Compound  Space group  Case  Functional  Result
Gd3Pt2AuIn3  P-62m  -  r²SCAN  lowest optical phonon at the zone centre (negative if imaginary) 66.32 cm⁻¹
YTaN2O  Ima2  -  GGA-PBEsol  lowest optical phonon at the zone centre (negative if imaginary) 79.40 cm⁻¹; mean electronic relative permittivity 10.35; long-wavelength refractive index (mean over directions) 3.218
MgPd₅Hg₂  I4/mmm  -  PET-MAD-S 1.6 (machine-learned potential)  lowest optical phonon at the zone centre (negative if imaginary) 85.43 cm⁻¹
Fe5Ga7  I4mm  -  MACE-MPA-0 (machine-learned potential)  lowest optical phonon at the zone centre (negative if imaginary) 56.51 cm⁻¹
TlPbBr₃  Pm3̄m  -  PET-OMAD-S (machine-learned potential)  lowest optical phonon at the zone centre (negative if imaginary) -46.20 cm⁻¹
La₂CoLiC  P4/mmm  -  MACE-MPA-0 (machine-learned potential)  lowest optical phonon at the zone centre (negative if imaginary) 25.79 cm⁻¹
PbNb₂S₆  P3̄1m  -  SevenNet-l3i5 (machine-learned potential)  lowest optical phonon at the zone centre (negative if imaginary) 23.10 cm⁻¹
wurtzite mercury(II) telluride  -  -  r²SCAN  lowest optical phonon at the zone centre (negative if imaginary) 17.05 cm⁻¹
FeMg₆Ge₂  P6̄2m  -  GGA-PBEsol  lowest optical phonon at the zone centre (negative if imaginary) 54.85 cm⁻¹
C₂₈H₁₆S₂  P2₁/c  at p = 3 GPa  HSE06+D3(BJ)  lowest optical phonon at the zone centre (negative if imaginary) 26.94 cm⁻¹
TiCo₂Sn  P4/mmm  (001)-plane biaxial strain: +1%  GGA-PBEsol  lowest optical phonon at the zone centre (negative if imaginary) 135.1 cm⁻¹
NbNO₅  P4/nmm  -  PET-MAD-S 1.6 (machine-learned potential)  lowest optical phonon at the zone centre (negative if imaginary) -125.5 cm⁻¹
EuNiCu₂  R3m  -  PET-OMat-S (machine-learned potential)  lowest optical phonon at the zone centre (negative if imaginary) 66.88 cm⁻¹
TaNbN  P4/nmm  -  PET-OMat-S (machine-learned potential)  lowest optical phonon at the zone centre (negative if imaginary) 87.76 cm⁻¹
cobalt monoboride (CoB)  P6₃/mmc  -  GGA-PBEsol  lowest optical phonon at the zone centre (negative if imaginary) 280.9 cm⁻¹
CH₈N₄O₄Se  P1̄  -  rVV10  lowest optical phonon at the zone centre (negative if imaginary) 48.28 cm⁻¹
CuAl₂PSe₂  I4̄m2  -  LDA  lowest optical phonon at the zone centre (negative if imaginary) 66.44 cm⁻¹
TiMnIrNi  P42/mmc  -  PET-OMat-S (machine-learned potential)  lowest optical phonon at the zone centre (negative if imaginary) 102.0 cm⁻¹
C₁₄H₁₆N₂O₆  P1̄  -  PET-MAD-S 1.6+D3(BJ) (machine-learned potential)  lowest optical phonon at the zone centre (negative if imaginary) 47.89 cm⁻¹
Sc₂OsNi  P4/mmm  -  PET-OMat-S (machine-learned potential)  lowest optical phonon at the zone centre (negative if imaginary) 140.3 cm⁻¹
InGa₃Al₂N₆  C222  (001)-plane biaxial strain: -2%  r²SCAN  lowest optical phonon at the zone centre (negative if imaginary) 152.8 cm⁻¹; mean electronic relative permittivity 5.239; long-wavelength refractive index (mean over directions) 2.289
In₅AlP₄Sb₂  P3m1  -  SevenNet-l3i5 (machine-learned potential)  lowest optical phonon at the zone centre (negative if imaginary) 21.21 cm⁻¹
MgHfTiAg  P4mm  -  PET-MAD-S 1.6 (machine-learned potential)  lowest optical phonon at the zone centre (negative if imaginary) 92.30 cm⁻¹
LaWO₄  Cmmm  -  GGA-PBEsol  lowest optical phonon at the zone centre (negative if imaginary) -68.08 cm⁻¹
PbSn₂Mg₂Te₅  I4mm  -  PET-OMat-S (machine-learned potential)  lowest optical phonon at the zone centre (negative if imaginary) -31.55 cm⁻¹
wurtzite GeC  P63mc  -  GGA-PBEsol  lowest optical phonon at the zone centre (negative if imaginary) 149.3 cm⁻¹; mean electronic relative permittivity 7.955; long-wavelength refractive index (mean over directions) 2.821; birefringence (extraordinary less ordinary index) 0.060
BiAlPAs  Cm  -  MACE-MPA-0 (machine-learned potential)  lowest optical phonon at the zone centre (negative if imaginary) 27.46 cm⁻¹
WRu3  Imm2  -  PET-OMat-S (machine-learned potential)  lowest optical phonon at the zone centre (negative if imaginary) 101.3 cm⁻¹
FePt₃Cd₂  P4/mmm  -  HSE  lowest optical phonon at the zone centre (negative if imaginary) 52.71 cm⁻¹
Hf₇Te  Fm3̄m  -  MACE-MPA-0 (machine-learned potential)  lowest optical phonon at the zone centre (negative if imaginary) -69.55 cm⁻¹
Tl₂HCl  P4/mmm  -  r²SCAN  lowest optical phonon at the zone centre (negative if imaginary) -487.1 cm⁻¹
RbNaRhF₆  P312  -  GGA-PBEsol  lowest optical phonon at the zone centre (negative if imaginary) 47.87 cm⁻¹